Simulation summary

crystal	symmetry	case	theory	E_surf [J/m²]
TiTaRu2	Fm-3m	(110) surface, 8.8 Å film	DFT (PBEsol)	2.5
Co1 Ni1 Si4	P4/mmm	(1 0 1) slab, 12.4 Å film	DFT (PBE)	1.3
Sc2AlN3	C2/m	(100) surface, 9.2 Å film	DFT (LDA)	3.3
Na2TaNbO6	R-3	(11-20) surface, 11.0 Å film	PET-OMat-S (machine-learned potential)	0.8